DFT results

r²SCAN+D4 predicts that the (100) surface of NaAuO2 (space group Cmcm) (7.2 Å film) has a conduction band minimum below the vacuum level of 3.59 eV.
PBEsol gives the (010) facet of monoclinic Ga2AlAsSe3 (space group Cm) (7.7 Å thick layer) (remark: doubtful: the cells may differ in a second way, such as a distortion that only some of them made, so their differences needn't come from the stated change) a conduction band minimum below the vacuum level of 4.17 eV.
LDA predicts that the (11-20) facet of trigonal CdHgZnTe3 (space group P3m1) (4.5 Å thick layer) has a conduction band minimum below the vacuum level of 3.56 eV.
HSE06 gives the (11-20) facet of rhombohedral Cd3Hg2Se5 (space group R3m) (6.5 Å thick layer) a conduction band minimum below the vacuum level of 4.10 eV.
HISS+SOC gives a thin (010)-oriented layer of LaPTe (~8 Å thick, indexed on the ordered crystal's axes, outermost Te replaced by Se) a conduction band minimum below the vacuum level of 3.97 eV.
HSE06 gives the (11-20) surface of hexagonal perovskite RbCoCl3 (space group P63/mmc) (6.9 Å film) (remark: doubtful: the cell's symmetry or starting geometry may have kept it from a lower structure) a conduction band minimum below the vacuum level of 2.91 eV.
TASK predicts that the (100) facet of orthorhombic Sb2OS2 (space group Cmc2_1) (3.9 Å thick layer) (remark: doubtful: the cells may differ in a second way, such as a distortion that only some of them made, so their differences needn't come from the stated change) has a conduction band minimum below the vacuum level of 3.56 eV.
r2SCAN predicts that the (001) surface of BaCdS2 (space group Pnma) (20.7 Å film) has a conduction band minimum below the vacuum level of 4.12 eV.